DFT results

PBEsol predicts that HfTiSi4 in Amm2 (+1.5% uniaxial strain along [100], other dimensions held) has a density of electronic states g(E) within roughly 0.2 eV on either side of the Fermi level of 0.240 states/eV per atom, an energy difference ΔE with respect to the unstrained lattice of 2.850 meV atom⁻¹ and a uniaxial normal stress (compression negative) of 4.403 GPa.